formula & space group & functional & volume per atom [A^3/atom] \\
\hline
ZnWN$_2$ & P6$_3$/mmc, no. 194 & GAM & 10.1 \\
CaIr2SiGe & I4mm & SevenNet-l3i5 (machine-learned potential) & 17.8 \\